Simulation summary

With MVS, we obtain for Ba2LuWO6 (P4/mmm) (+2% uniaxial strain along [100], other dimensions held) a density of states within about 0.2 eV of the Fermi level of 0.122 states/eV per atom.

With GGA-PBEsol, we obtain for AgBi3As2Te2 (P-4m2) a density of states within about 0.2 eV of the Fermi level of 0.349 states/eV per atom.

Calculations on Mo₆NbTaTi (No. 149) with SCAN yield a density of states within about 0.2 eV of the Fermi level of 0.678 states/eV per atom.

With LDA+SOC, we obtain for AlWZr₂ (No. 123) (on the lattice of Ti2WAl) a density of states within about 0.2 eV of the Fermi level of 0.593 states/eV per atom and a mean Fermi velocity of 4.252 10⁵ m/s.

With r2SCAN+rVV10, we obtain for FeTi2Si2 (Immm) a density of states within about 0.2 eV of the Fermi level of 0.683 states/eV per atom.

Calculations on AgAuCu₃In (No. 156) with r²SCAN yield a density of states within about 0.2 eV of the Fermi level of 0.274 states/eV per atom.

With rVV10, we obtain for Pb₂Se₃ (No. 166) a density of states within about 0.2 eV of the Fermi level of 0.693 states/eV per atom.

With HISS, we obtain for ordered Zn₄Al₀.₅Ga₀.₅ (No. 12) (-1.5% biaxial strain in the (001) plane) a density of states within about 0.2 eV of the Fermi level of 0.239 states/eV per atom and a mean in-plane stress, positive in tension of -0.743 GPa.